With DFT (r2SCAN), we obtain for SrTaNO₂ (Pmm2, orthorhombic) (remark: doubtful: it includes the strain energy of another functional's geometry) an energy relative to the I4/mcm structure of 17.20 meV/atom.
Calculations on InTe (Pm-3m) with PET-MAD-S 1.6 (machine-learned potential) yield an energy relative to the I4/mcm structure of 279.3 meV/atom.
With vdW-DF-C09, we obtain for SrHfO₃ (P4/mbm, tetragonal) an energy relative to the I4/mcm structure of 7.49 meV/atom.
Calculations on rhombohedral LaAlO₃ with SevenNet-l3i5 (machine-learned potential) yield an energy relative to the I4/mcm structure of -0.89 meV/atom.